At the PBEsol level, tetragonal Cs₃CoBr₅ [I4/mcm] (AFM, alternating (101) planes) shows a net magnetization of 0.00 μB per atom.
According to RPBE, Heusler MnRu2Si [Fm-3m] has a net magnetization of 0.75 μB per atom.
At the PBEsol level, trigonal HfCrN₂ [P3m1] (using the HfWN₂ cell parameters) shows a net magnetization of 0.62 μB per atom.
At the r2SCAN level, La2TiFeO6 [Fm-3m] shows a net magnetization of 0.40 μB per atom.